Simulation summary

crystal, symmetry, case, functional, result
rhombohedral nickel scandium telluride (Ni2Sc2Te5), R-3m, -, r2SCAN+rVV10, magnetic moment 0.00 μB per atom
monoclinic Be3Al6GeSi2N12, Pc, (010) face, r2SCAN, ionization energy 5.71 eV
monoclinic barium strontium titanium fluoride (BaSrTiF6), P2_1, -, r2SCAN+U, largest atomic moment 1.38 μB; magnetisation 0.00 T; lead of parallel spins over the best other order -6 meV per magnetic atom
Mn5PtAs2, P21/m, -, r2SCAN+rVV10, density 8.33 g/cm³; energy above competing phases 125 meV/atom; cohesive energy 4.04 eV/atom; states at Fermi level 0.44 per eV per atom